DFT results

Formula & Symmetry & Case & Functional & Remark & Result \\
\hline
L12 MgAg$_3$ & - & single-crystalline, specularity parameter p = 0, average over crystal orientations & r²SCAN + spin-orbit coupling + a Boltzmann size-effect model & not checked against measurements; its bulk resistivity comes from a calculation that missed its lab check & 295 K resistivity of a square nanowire, 5 nm × 5 nm cross-section 20.2 micro-ohm cm; 295 K resistivity of a square nanowire, 10 nm × 10 nm cross-section 11.7 micro-ohm cm; 295 K resistivity of a square nanowire, 20 nm × 20 nm cross-section 7.30 micro-ohm cm; 295 K resistivity of a square nanowire, 50 nm × 50 nm cross-section 4.66 micro-ohm cm \\
B2 ScAg & Pm$\bar{3}$m, No. 221 & single-crystalline, specularity parameter p = 0, average over crystal orientations & r²SCAN + a Boltzmann size-effect model & not checked against measurements; its bulk resistivity comes from a calculation that missed its lab check & 295 K resistivity of a square nanowire, 5 nm × 5 nm cross-section 39.2 micro-ohm cm; 295 K resistivity of a square nanowire, 10 nm × 10 nm cross-section 28.6 micro-ohm cm; 295 K resistivity of a square nanowire, 20 nm × 20 nm cross-section 23.6 micro-ohm cm; 295 K resistivity of a square nanowire, 50 nm × 50 nm cross-section 20.8 micro-ohm cm \\
beta1-NiZn & P4/mmm, No. 123 & monocrystalline with (100) top facet, current flow in the plane of that facet and normal to [010], zero surface specularity & r²SCAN + a Boltzmann size-effect model & not checked against measurements; its bulk resistivity comes from a calculation that missed its lab check & 295 K resistivity of a square nanowire, 5 nm × 5 nm cross-section 15.2 micro-ohm cm; 295 K resistivity of a square nanowire, 10 nm × 10 nm cross-section 8.93 micro-ohm cm; 295 K resistivity of a square nanowire, 20 nm × 20 nm cross-section 5.73 micro-ohm cm \\
Al$_6$Re & Cmcm, No. 63 & monocrystalline with (100) top facet, current flow in the plane of that facet and normal to [010], zero surface specularity & r²SCAN + a Boltzmann size-effect model & not checked against measurements; its bulk resistivity comes from a calculation that missed its lab check & 295 K resistivity of a square nanowire, 5 nm × 5 nm cross-section 82.6 micro-ohm cm; 295 K resistivity of a square nanowire, 10 nm × 10 nm cross-section 62.4 micro-ohm cm; 295 K resistivity of a square nanowire, 20 nm × 20 nm cross-section 51.9 micro-ohm cm \\